Calculated properties

gaseous SOF4, name: thionyl tetrafluoride / G0W0@ωB97X-D3(BJ)//ωB97X-D3(BJ) (remark: not checked against measurements) / binding energy of occupied level 15, counted from the highest, with levels of like energy grouped: 39.2 eV / binding energy of occupied level 16, counted from the highest, with levels of like energy grouped: 40.7 eV